DFT results

TiFe2CoNi (space group P4mm), on the lattice of MnFe2CoNi / HISS / calculated band-gap energy 0.00 eV
W3MoO12 (space group I4mm), +1.2% uniaxial strain along [100] / DFT (r2SCAN) / unit-cell parameter c 7.916 angstrom / crystal density 6.163 g/cm³ / avg. NN distance rNN 1.826 angstrom / shortest Mo nearest-neighbour distance 1.725 angstrom / distance from molybdenum to the furthest atom in its first coordination sphere 1.916 angstrom / average lateral strain -0.252 %
MoRu₂Ni (space group P4/mmm) / BEEF-vdW / N(E) within ~0.2 eV of EF 0.776 states/eV per atom / average electron speed at the Fermi level 4.105 10⁵ m/s / Voigt–Reuss–Hill shear modulus 138.9 GPa / VRH-averaged elastic modulus E 354.1 GPa / C11 407.1 GPa / C12 163.6 GPa
Cr₃Co (space group Pm3̄n) / DFT (LDA) (remark: doubtful) / lowest zone-center optical phonon frequency (negative if imaginary) 155.7 cm-1
CuIn4AlTe8 (space group P-42m) / PBEsol+D3 / electron effective mass m* 0.12 m_e
Y3Ru2In (space group P4/mmm) / hybrid DFT (HSE06) / N(E) within ~0.2 eV of EF 0.416 states/eV per atom
PtCu₅Al₄ (space group P3m1), ε_biax = -3.6% in the (0001) plane / hybrid DFT (HSE06) / calculated band-gap energy 0.00 eV
NiAg2Cu2Ir2 (space group P1), Cm order with 46% unlike pairs / DFT (r2SCAN) / lattice constant a 3.735 angstrom / unit cell dimension b 4.634 angstrom / unit-cell parameter c 6.170 angstrom / crystal density 13.49 g/cm³ / avg. NN distance rNN 2.587 angstrom
MoReSe₄, sheet, uniaxial strain of +1% parallel to the shortest primitive vector, no Poisson relaxation / DFT (r2SCAN) / N(E) within ~0.2 eV of EF 0.546 states/eV per atom / strain energy Es 0.695 meV atom⁻¹ / 2D uniaxial stress σ (positive in tension) 0.622 N/m
Ce₃GeN (space group Pm3̄m) / hybrid DFT (HSE06) / N(E) within ~0.2 eV of EF 0.460 states/eV per atom / spin polarisation near the Fermi level 6.36 % / maximum local spin moment 0.963 Bohr magnetons
MnS2 (space group P63mc), spins parallel / rev-vdW-DF2 / maximum local spin moment 2.725 Bohr magnetons / N(E) within ~0.4 eV of EF 0.469 states/eV per atom / spin polarisation near the Fermi level -23.72 % [measured: MnS2 (pyrite, Pa-3): ordered moment = 5 μB (for Mn)]
K₂N₂Cl (space group C2/m), +1.5% strain applied along the [100] axis / DFT (r2SCAN) / distance from potassium to the furthest atom in its first coordination sphere 3.138 angstrom / average lateral strain -0.450 %
OsGaO₄ (space group P2₁/c), ε_biax = +0.5% in the (100) plane / v2-sregTM / N(E) within ~0.4 eV of EF 0.548 states/eV per atom
Fe4Co6NiPd5 (space group P-1) / DFT (r2SCAN) / net spin moment 1.58 μB per atom
CsCl-type FeSi / DFT (r2SCAN) (remark: doubtful) / formation enthalpy -0.28 eV per atom [measured: FeSi (P213): formation enthalpy = -19 kcal/mol (298 K)]
Cu₂HgGeSeTe₃ (space group Cm), ε_biax = +2.4% in the (001) plane / CHGNet 0.3.0 (machine-learned potential) / average volume per atom 28.0 Å^3/atom